Compound  System  Method  Shortest intermolecular d(As···H) [Å]
solid C6H18AsCl2NSi2 (SMILES C[Si](C)(C)N([As](Cl)Cl)[Si](C)(C)C)  molecular crystal, space group P-1, 2 formula units per primitive cell  rev-vdW-DF2  2.96